Relaxed structures from a DFT study of N on O's site at the threading mixed (a+c) dislocation in ZnO (P63mc)

They can include metastable forms and reference structures, such as a clean host or a free molecule. Learned potentials proposed many of the starting structures, and made any amorphous part.

The defect in the dipole's cell (NO335Zn336, charge -1), relaxed in r2SCAN:
672
Lattice="19.4025 -19.5811 2.2742 19.1206 19.5811 -3.3933 0 0 10.4225" pbc="T T T"
O 21.895 9.301 -1.955
O 17.097 12.114 -2.024
O 23.554 12.126 -1.982
O 15.625 15.016 -1.981
O 20.344 12.109 -1.929
Zn 28.369 7.472 -1.752
O 18.902 14.923 -1.833
O 22.137 14.928 -1.817
Zn 13.815 10.295 -1.675
Zn 26.735 10.242 -1.599
O 17.667 17.736 -1.629
O 20.876 17.718 -1.61
Zn 15.442 13.104 -1.498
Zn 26.889 4.734 -1.355
Zn 25.158 7.482 -1.414
Zn 17.013 10.226 -1.434
Zn 23.514 10.26 -1.38
Zn 25.183 13.054 -1.395
Zn 18.689 7.425 -1.309
Zn 21.949 7.458 -1.274
Zn 20.273 10.234 -1.328
Zn 18.702 13.027 -1.311
Zn 21.954 13.042 -1.281
Zn 17.244 15.835 -1.206
Zn 20.513 4.668 -1.099
Zn 23.737 4.68 -1.138
Zn 20.513 15.828 -1.132
Zn 35.732 0.893 -0.992
Zn 32.523 1.278 -0.982
Zn 28.878 2.077 -1.037
Zn 25.744 1.912 -0.908
Zn 19.271 18.622 -0.901
Zn 30.663 -0.582 -0.781
Zn 19.353 1.904 -0.815
Zn 22.552 1.901 -0.828
O 32.902 4.755 -0.651
Zn 21.325 -0.891 -0.482
Zn 24.523 -0.889 -0.518
Zn 27.697 -0.846 -0.548
O 8.454 1.938 -0.511
O 11.653 1.883 -0.527
Zn 34.592 3.74 -0.434
O 7.22 4.703 -0.285
N 31.717 -4.377 -0.156
Zn 26.586 -3.666 -0.183
Zn 13.01 0.557 -0.211
O 10.551 4.622 -0.123
O 9.028 7.473 -0.085
Zn 29.938 -3.6 -0.008
Zn 3.647 0.913 0.029
Zn 6.847 0.928 0.015
Zn 10.028 0.874 0.005
O 29.895 4.749 0.043
O 10.693 10.309 0.045
Zn 28.409 -6.419 0.128
Zn 17.032 -3.748 0.162
Zn 5.586 3.731 0.247
O 12.307 7.382 0.166
O 28.277 7.52 0.214
Zn 8.834 3.714 0.309
O 13.873 10.296 0.323
Zn 31.633 -6.242 0.417
Zn 31.589 3.924 0.446
O 13.956 4.403 0.357
Zn 7.365 6.542 0.436
O 26.669 10.288 0.37
Zn 12.125 3.574 0.519
O 15.473 7.359 0.484
O 15.512 13.117 0.496
O 33.856 -1.696 0.647
O 26.855 4.71 0.611
Zn 10.596 6.472 0.603
Zn 29.949 6.606 0.636
O 25.121 7.486 0.554
O 17.057 10.235 0.556
O 23.485 10.283 0.594
O 25.127 13.109 0.579
Zn 15.584 -6.588 0.702
O 12.346 -4.741 0.655
O 18.718 7.408 0.678
O 21.949 7.447 0.703
O 20.281 10.244 0.652
O 18.724 13.057 0.674
O 21.936 13.081 0.697
O 10.745 -7.503 0.819
Zn 33.262 -3.636 0.797
O 17.247 4.549 0.782
O 23.742 4.648 0.837
Zn 12.233 9.288 0.785
Zn 28.339 9.37 0.831
O 17.281 15.893 0.785
O 28.947 1.971 0.938
O 20.529 4.624 0.887
Zn 13.824 6.331 0.937
Zn 13.8 12.205 0.932
O 20.5 15.883 0.852
Zn 14.009 -9.366 0.96
O 35.755 1.014 0.993
O 32.548 1.388 0.989
Zn 14.049 -3.942 1.062
O 25.78 1.856 1.076
Zn 26.778 6.596 1.097
Zn 15.398 9.271 1.066
Zn 25.124 9.351 1.141
O 19.243 18.689 1.079
O 7.593 -7.477 1.2
Zn 12.425 -6.605 1.238
O 9.299 -4.698 1.225
O 30.613 -0.563 1.18
O 16.164 1.717 1.191
O 19.372 1.83 1.171
O 22.578 1.847 1.155
Zn 28.498 3.844 1.17
Zn 18.65 9.304 1.25
Zn 17.057 12.115 1.194
Zn 15.556 14.965 1.201
Zn 17.074 6.475 1.257
Zn 23.58 6.54 1.331
Zn 21.905 9.328 1.279
Zn 20.329 12.107 1.3
Zn 23.562 12.13 1.256
Zn 10.821 -9.357 1.419
O 27.709 -0.921 1.428
Zn 35.499 -0.921 1.385
Zn 15.579 3.626 1.363
Zn 20.343 6.527 1.38
Zn 18.868 14.892 1.389
Zn 22.117 14.907 1.416
O 6.201 -4.641 1.48
O 11.33 -1.958 1.527
O 21.341 -0.962 1.502
O 24.546 -0.954 1.464
Zn 32.499 -0.644 1.533
Zn 25.37 3.741 1.482
O 34.527 3.881 1.523
O 14.923 -1.38 1.566
O 18.121 -1.023 1.569
Zn 18.897 3.727 1.561
Zn 22.16 3.737 1.585
Zn 17.634 17.666 1.6
Zn 20.846 17.677 1.619
Zn 9.252 -6.584 1.718
O 8.166 -1.83 1.665
O 12.966 0.581 1.745
Zn 10.947 -3.847 1.778
O 23.348 -3.752 1.784
O 26.605 -3.748 1.812
O 4.964 -1.837 1.754
Zn 27.444 0.998 1.775
Zn 30.67 1.454 1.768
Zn 34.214 1.957 1.799
O 20.133 -3.761 1.872
Zn 17.822 0.904 1.935
Zn 20.995 0.945 1.903
Zn 24.209 0.951 1.861
O 20.134 -14.893 2.044
O 23.355 -14.885 1.963
O 21.903 -6.548 2.042
O 25.145 -6.538 2.006
O 10.047 0.947 1.978
O 3.673 0.959 2.011
O 6.877 0.979 1.995
O 21.899 -12.117 2.123
O 25.146 -12.098 2.086
O 23.568 -9.327 2.106
O 26.831 -9.304 2.138
O 28.416 -6.484 2.121
O 16.967 -3.885 2.123
Zn 7.822 -3.72 2.099
O 29.921 -3.648 2.06
Zn 29.396 -1.742 2.135
Zn 14.851 0.631 2.114
O 20.34 -9.345 2.224
O 18.693 -6.596 2.243
Zn 4.626 -3.724 2.234
Zn 22.967 -1.852 2.213
Zn 26.171 -1.844 2.196
O 5.611 3.778 2.232
Zn 19.838 -18.697 2.34
O 16.976 -14.837 2.257
O 18.69 -12.098 2.305
Zn 19.769 -1.859 2.282
Zn 13.049 -1.459 2.348
O 31.391 3.682 2.301
O 8.877 3.777 2.3
Zn 16.586 -1.975 2.385
Zn 9.825 -0.978 2.353
Zn 6.584 -0.924 2.434
O 7.387 6.577 2.42
Zn 21.765 -15.882 2.55
O 17.114 -9.338 2.505
O 31.683 -6.352 2.464
Zn 21.771 -4.646 2.534
Zn 24.988 -4.628 2.495
Zn 3.36 -0.939 2.477
O 12.208 3.671 2.523
O 15.482 -12.087 2.648
Zn 28.272 -4.555 2.599
Zn 33.06 4.642 2.605
O 10.638 6.502 2.591
O 29.858 6.524 2.604
Zn 18.579 -15.91 2.673
Zn 23.537 -13.058 2.684
Zn 25.206 -10.232 2.736
Zn 23.543 -7.442 2.681
Zn 26.786 -7.402 2.707
O 15.491 -6.552 2.667
Zn 18.634 -4.697 2.721
Zn 11.729 1.74 2.692
Zn 2.07 1.852 2.734
Zn 5.279 1.881 2.707
Zn 8.489 1.873 2.72
Zn 20.324 -13.082 2.787
Zn 21.985 -10.267 2.784
Zn 28.443 -10.222 2.83
Zn 20.355 -7.474 2.808
O 33.424 -3.549 2.843
O 12.277 9.283 2.782
O 28.263 9.312 2.798
O 13.92 -9.315 2.926
Zn 30.038 -7.348 2.886
O 13.849 -3.674 2.914
Zn 7.238 4.677 2.94
O 13.88 6.323 2.941
O 13.867 12.191 2.934
Zn 17.151 -13.052 3.045
Zn 18.784 -10.262 2.982
Zn 31.599 -4.4 2.966
O 12.314 -12.059 3.128
Zn 17.169 -7.476 3.107
O 28.359 3.706 3.139
Zn 10.534 4.585 3.087
O 26.699 6.52 3.066
Zn 9.008 7.479 3.134
O 15.443 9.246 3.062
O 25.081 9.315 3.111
O 12.335 -6.514 3.207
Zn 15.508 -4.664 3.214
O 17.11 6.431 3.247
O 18.672 9.281 3.234
O 17.098 12.113 3.187
O 23.554 12.126 3.229
O 15.605 15.002 3.207
Zn 15.595 -10.258 3.334
Zn 30.058 4.69 3.29
O 23.537 6.483 3.306
O 21.896 9.301 3.256
Zn 10.657 10.34 3.259
O 20.344 12.108 3.281
O 10.736 -9.289 3.386
O 35.472 -0.846 3.362
O 15.645 3.545 3.37
O 20.338 6.48 3.361
Zn 12.242 7.385 3.374
O 18.892 14.922 3.377
O 22.133 14.929 3.395
Zn 13.99 -13.014 3.493
O 32.429 -0.577 3.499
O 25.287 3.655 3.457
Zn 13.842 4.408 3.537
Zn 28.368 7.474 3.459
Zn 13.815 10.303 3.538
Zn 14.008 -7.475 3.573
O 18.904 3.658 3.551
O 22.121 3.664 3.567
Zn 26.734 10.242 3.612
O 17.651 17.729 3.585
O 20.869 17.717 3.602
O 9.167 -6.509 3.687
O 10.808 -3.71 3.742
O 30.595 1.337 3.738
Zn 15.41 7.362 3.696
Zn 15.451 13.093 3.727
Zn 12.411 -10.227 3.788
Zn 33.816 -1.855 3.833
O 24.133 0.866 3.843
O 27.346 0.905 3.765
O 34.221 2.09 3.775
Zn 25.157 7.482 3.797
Zn 17.015 10.224 3.778
Zn 23.514 10.26 3.831
Zn 25.183 13.054 3.817
Zn 12.514 -4.682 3.904
O 17.779 0.831 3.912
O 20.944 0.866 3.883
Zn 26.888 4.736 3.857
Zn 18.689 7.425 3.903
Zn 21.949 7.458 3.938
Zn 20.274 10.234 3.883
Zn 18.704 13.025 3.902
Zn 21.954 13.042 3.931
Zn 17.209 4.607 3.99
Zn 17.232 15.826 4.007
Zn 10.842 -7.459 4.064
O 7.737 -3.64 4.072
O 29.303 -1.862 4.14
O 14.773 0.576 4.074
Zn 20.513 4.667 4.113
Zn 23.737 4.68 4.073
Zn 20.506 15.826 4.079
O 4.577 -3.662 4.212
O 22.913 -1.922 4.192
O 26.117 -1.919 4.176
Zn 35.737 0.901 4.222
Zn 32.529 1.289 4.229
Zn 28.875 2.085 4.175
O 19.859 -18.634 4.323
O 19.714 -1.934 4.261
O 12.963 -1.325 4.312
O 9.736 -0.886 4.34
Zn 25.746 1.912 4.303
Zn 19.261 18.618 4.309
Zn 7.635 -7.463 4.445
O 16.587 -2.103 4.362
O 6.516 -0.85 4.415
Zn 30.667 -0.55 4.433
Zn 16.149 1.855 4.401
Zn 19.354 1.904 4.396
Zn 22.554 1.9 4.383
O 21.777 -15.833 4.53
Zn 9.331 -4.725 4.472
O 21.708 -4.691 4.509
O 24.954 -4.668 4.478
O 3.314 -0.875 4.457
O 18.572 -15.833 4.649
O 28.272 -4.602 4.6
O 32.905 4.759 4.562
O 23.54 -13.022 4.663
O 25.207 -10.217 4.717
O 23.515 -7.451 4.659
O 26.791 -7.413 4.696
O 18.536 -4.757 4.688
Zn 6.195 -4.661 4.719
Zn 21.328 -0.891 4.729
Zn 24.527 -0.891 4.693
Zn 27.698 -0.841 4.665
O 2.027 1.91 4.713
O 5.238 1.937 4.687
O 8.454 1.938 4.7
O 11.653 1.884 4.685
O 20.307 -13.039 4.762
O 21.96 -10.249 4.758
O 28.47 -10.213 4.82
O 20.293 -7.486 4.777
Zn 11.251 -2.079 4.768
Zn 14.892 -1.301 4.798
Zn 18.108 -0.912 4.791
Zn 34.594 3.745 4.779
O 30.079 -7.361 4.894
Zn 8.128 -1.881 4.896
O 7.221 4.705 4.926
O 17.104 -13.002 5.01
O 18.732 -10.25 4.95
O 31.704 -4.398 5.014
Zn 23.338 -3.685 5.013
Zn 26.583 -3.667 5.037
Zn 4.933 -1.873 4.985
Zn 13.01 0.557 5
Zn 18.275 -17.738 5.089
O 17.076 -7.512 5.074
Zn 20.14 -3.68 5.105
O 10.552 4.624 5.088
O 9.029 7.478 5.126
Zn 23.396 -14.914 5.196
Zn 25.141 -6.481 5.236
O 15.35 -4.776 5.169
Zn 29.875 -3.554 5.187
Zn 3.648 0.914 5.241
Zn 6.848 0.929 5.227
Zn 10.028 0.874 5.216
Zn 20.201 -14.933 5.283
Zn 25.159 -12.095 5.317
O 15.514 -10.272 5.301
Zn 23.586 -9.296 5.341
Zn 21.92 -6.492 5.278
O 29.891 4.753 5.253
O 10.696 10.318 5.254
Zn 21.942 -12.119 5.361
Zn 26.823 -9.271 5.366
Zn 28.389 -6.426 5.356
Zn 17.032 -3.748 5.373
O 12.307 7.386 5.376
O 28.276 7.522 5.425
Zn 17.075 -14.899 5.503
O 13.897 -13.045 5.458
Zn 18.765 -12.115 5.548
Zn 20.385 -9.32 5.466
O 13.9 -7.523 5.538
Zn 18.738 -6.54 5.487
Zn 5.587 3.732 5.459
Zn 8.835 3.715 5.521
O 13.87 10.31 5.533
Zn 31.623 -6.309 5.627
O 13.956 4.405 5.568
Zn 7.367 6.544 5.647
O 26.668 10.288 5.581
Zn 17.188 -9.349 5.748
Zn 12.125 3.575 5.73
Zn 31.586 3.934 5.654
O 15.471 7.364 5.695
O 15.507 13.123 5.716
O 12.322 -10.273 5.754
O 33.827 -1.703 5.831
O 26.854 4.71 5.823
Zn 10.596 6.475 5.814
Zn 29.948 6.609 5.848
O 25.121 7.486 5.765
O 17.055 10.237 5.767
O 23.485 10.283 5.805
O 25.127 13.109 5.791
Zn 15.581 -12.137 5.892
Zn 15.583 -6.588 5.914
O 12.346 -4.74 5.866
O 18.717 7.409 5.889
O 21.948 7.447 5.914
O 20.28 10.244 5.863
O 18.723 13.056 5.885
O 21.935 13.08 5.908
O 10.744 -7.502 6.03
Zn 33.316 -3.638 6.022
O 17.246 4.551 5.993
O 23.741 4.648 6.048
Zn 12.233 9.293 5.997
Zn 28.338 9.371 6.042
O 17.282 15.889 5.994
O 28.948 1.972 6.148
O 20.529 4.624 6.098
Zn 13.824 6.333 6.148
O 20.501 15.882 6.062
Zn 14.009 -9.366 6.171
O 35.751 1.003 6.207
O 32.553 1.379 6.202
Zn 13.786 12.222 6.161
Zn 14.049 -3.941 6.273
O 25.78 1.857 6.286
Zn 26.777 6.596 6.308
Zn 15.393 9.278 6.277
O 19.241 18.688 6.287
Zn 12.42 -12.122 6.374
O 7.592 -7.476 6.412
Zn 12.424 -6.604 6.449
O 9.298 -4.698 6.436
O 30.617 -0.562 6.39
O 16.164 1.718 6.402
O 19.373 1.831 6.382
O 22.579 1.848 6.366
Zn 28.497 3.845 6.384
Zn 25.123 9.351 6.353
Zn 17.055 12.117 6.409
Zn 15.554 14.969 6.445
Zn 17.072 6.478 6.468
Zn 23.579 6.54 6.542
Zn 18.648 9.305 6.462
Zn 21.905 9.328 6.491
Zn 20.328 12.107 6.512
Zn 23.562 12.13 6.468
Zn 10.82 -9.357 6.63
O 27.709 -0.917 6.636
Zn 35.478 -0.932 6.596
Zn 15.579 3.627 6.574
Zn 20.342 6.527 6.591
Zn 18.869 14.892 6.602
Zn 22.117 14.907 6.627
O 6.199 -4.641 6.691
O 11.33 -1.958 6.738
O 21.343 -0.962 6.713
O 24.549 -0.954 6.674
Zn 25.369 3.741 6.693
O 34.527 3.878 6.736
O 14.924 -1.379 6.777
O 18.122 -1.023 6.78
Zn 32.499 -0.642 6.76
Zn 18.897 3.727 6.772
Zn 22.159 3.737 6.796
Zn 17.63 17.664 6.808
Zn 20.844 17.677 6.829
Zn 9.252 -6.584 6.93
O 8.165 -1.83 6.877
Zn 10.947 -3.847 6.989
O 23.356 -3.752 6.997
O 26.624 -3.744 7.027
O 4.961 -1.837 6.966
O 12.966 0.581 6.956
Zn 27.444 1.001 6.989
Zn 30.672 1.46 6.981
Zn 34.215 1.956 7.013
O 18.229 -17.667 7.066
O 20.136 -3.761 7.083
Zn 17.822 0.904 7.146
Zn 20.995 0.945 7.114
Zn 24.21 0.951 7.071
O 23.357 -14.883 7.174
O 25.151 -6.536 7.216
O 29.96 -3.645 7.177
O 10.046 0.946 7.189
O 3.671 0.958 7.223
O 6.876 0.978 7.206
O 20.137 -14.891 7.255
O 21.901 -12.115 7.335
O 25.148 -12.095 7.298
O 23.571 -9.325 7.318
O 21.906 -6.547 7.253
O 28.428 -6.471 7.342
O 16.969 -3.885 7.335
Zn 7.821 -3.72 7.31
Zn 29.4 -1.738 7.349
Zn 14.851 0.631 7.325
O 20.342 -9.344 7.436
O 26.835 -9.296 7.351
Zn 4.623 -3.725 7.445
Zn 22.97 -1.852 7.424
Zn 26.175 -1.841 7.41
O 5.61 3.776 7.443
O 16.978 -14.834 7.468
O 18.691 -12.097 7.516
O 18.695 -6.595 7.454
Zn 19.771 -1.859 7.493
O 31.389 3.676 7.508
O 8.876 3.775 7.511
Zn 19.841 -18.696 7.552
O 31.689 -6.338 7.614
Zn 16.587 -1.975 7.597
Zn 13.049 -1.459 7.559
Zn 9.825 -0.978 7.564
Zn 6.582 -0.925 7.645
O 7.386 6.575 7.631
O 17.115 -9.337 7.716
Zn 21.776 -4.645 7.745
Zn 25.002 -4.625 7.706
Zn 3.355 -0.94 7.688
O 12.208 3.669 7.734
Zn 21.767 -15.881 7.761
Zn 28.317 -4.531 7.816
Zn 33.058 4.638 7.816
O 10.637 6.499 7.802
O 29.859 6.521 7.816
Zn 18.581 -15.907 7.885
Zn 23.539 -13.056 7.896
O 15.483 -12.085 7.859
Zn 25.209 -10.228 7.948
Zn 23.548 -7.438 7.893
Zn 26.795 -7.393 7.923
O 15.492 -6.552 7.878
Zn 18.637 -4.696 7.932
Zn 11.729 1.739 7.903
Zn 2.067 1.85 7.946
Zn 5.277 1.88 7.918
Zn 8.488 1.871 7.931
Zn 20.326 -13.08 7.999
Zn 21.988 -10.265 7.995
Zn 28.446 -10.217 8.043
Zn 20.358 -7.472 8.019
O 33.463 -3.544 7.999
O 12.278 9.272 7.992
O 28.264 9.311 8.01
O 13.921 -9.314 8.137
Zn 30.052 -7.338 8.112
O 13.85 -3.674 8.125
Zn 18.785 -10.261 8.193
Zn 7.237 4.676 8.151
O 13.881 6.319 8.152
O 13.864 12.175 8.156
Zn 17.153 -13.049 8.256
O 12.314 -12.058 8.339
Zn 17.17 -7.475 8.319
Zn 31.63 -4.41 8.309
Zn 10.533 4.582 8.298
O 26.7 6.519 8.278
Zn 9.008 7.476 8.344
O 15.446 9.241 8.272
O 25.081 9.314 8.322
O 12.335 -6.514 8.418
Zn 15.51 -4.664 8.425
O 28.361 3.702 8.353
O 18.671 9.281 8.446
Zn 15.596 -10.256 8.546
Zn 30.06 4.686 8.503
O 17.111 6.43 8.457
O 23.537 6.484 8.518
Zn 10.661 10.336 8.469
O 10.736 -9.288 8.597
O 35.462 -0.856 8.571
O 15.645 3.543 8.581
O 20.338 6.481 8.572
Zn 12.242 7.379 8.585
Zn 13.991 -13.01 8.705
O 32.432 -0.593 8.723
O 25.287 3.656 8.667
Zn 13.842 4.406 8.749
Zn 14.008 -7.474 8.785
O 18.904 3.657 8.762
O 22.12 3.665 8.778
O 9.167 -6.509 8.898
O 30.593 1.319 8.949
Zn 15.411 7.359 8.907
Zn 12.411 -10.225 8.999
O 10.808 -3.711 8.953
O 27.342 0.906 8.977
O 34.216 2.084 8.987
Zn 12.514 -4.681 9.115
Zn 33.81 -1.88 9.072
O 17.778 0.831 9.123
O 20.943 0.866 9.094
O 24.131 0.867 9.053
Zn 17.209 4.606 9.202
Zn 10.842 -7.458 9.276
O 7.737 -3.64 9.283
O 29.281 -1.869 9.334
O 14.772 0.575 9.285
O 4.577 -3.662 9.423
O 22.91 -1.922 9.402
O 26.109 -1.916 9.388
O 19.856 -18.638 9.534
O 19.712 -1.935 9.471
O 12.962 -1.325 9.523
O 16.586 -2.103 9.574
O 6.516 -0.85 9.626
O 9.736 -0.886 9.552
Zn 16.149 1.855 9.612
O 21.776 -15.834 9.741
Zn 7.634 -7.463 9.657
Zn 9.331 -4.725 9.684
O 21.707 -4.691 9.719
O 24.952 -4.668 9.688
O 3.313 -0.875 9.668
O 28.274 -4.588 9.813
O 18.571 -15.837 9.861
O 23.54 -13.022 9.874
O 25.209 -10.216 9.928
O 23.518 -7.45 9.87
O 26.796 -7.41 9.909
O 18.536 -4.758 9.899
Zn 6.195 -4.661 9.931
O 2.025 1.909 9.924
O 5.238 1.936 9.898
O 20.306 -13.04 9.973
O 21.961 -10.249 9.969
O 28.47 -10.218 10.031
O 20.293 -7.486 9.988
Zn 11.251 -2.079 9.979
Zn 14.892 -1.302 10.009
Zn 18.107 -0.912 10.002
O 30.088 -7.378 10.108
Zn 8.128 -1.881 10.107
O 17.104 -13.004 10.222
O 18.732 -10.25 10.162
Zn 23.338 -3.685 10.222
Zn 4.932 -1.873 10.196
Zn 18.271 -17.742 10.3
O 17.076 -7.512 10.286
Zn 20.14 -3.68 10.315
Zn 23.395 -14.915 10.407
Zn 25.146 -6.48 10.447
O 15.35 -4.777 10.38
Zn 20.199 -14.934 10.494
Zn 25.16 -12.094 10.527
O 15.514 -10.274 10.512
Zn 21.921 -6.492 10.488
Zn 21.941 -12.12 10.572
Zn 23.587 -9.295 10.552
Zn 26.827 -9.268 10.575
Zn 17.076 -14.9 10.715
O 13.897 -13.048 10.67
Zn 20.386 -9.32 10.677
O 13.9 -7.524 10.75
Zn 18.738 -6.54 10.698
Zn 18.765 -12.116 10.76
O 12.322 -10.274 10.965
Zn 17.188 -9.349 10.96
Zn 15.58 -12.138 11.104
Zn 12.421 -12.123 11.585
O 18.225 -17.671 12.277
